{"compound": "h-BN", "system": "complex formed by a N-on-B antisite and the H interstitial (N_B–H_i), at the measured lattice, charge 0, spin 1/2, about Cs symmetry, nucleus: N with 1 H at 1.00 Å and 2 B at 1.42 Å, 2.41 Å from the atom with the most spin", "method": "HSE", "remark": "the sign means little, as η is near 1", "¹⁴N quadrupole coupling constant e²qQ/h [MHz]": 1.80, "electric field gradient asymmetry parameter": 0.95}
{"compound": "AlN", "system": "complex formed by an Y substitutional on Al and an Al vacancy (YAl–VAl), charge -2, spin 1/2, about Cs symmetry, nucleus: N with 3 Al at 1.80 to 1.82 Å, 3.44 Å from the atom with the most spin, mean of 2 alike", "method": "r²SCAN on HSE06 geometries", "¹⁴N quadrupole coupling constant e²qQ/h [MHz]": -0.58, "local spin population from Voronoi analysis [electrons]": 0.022}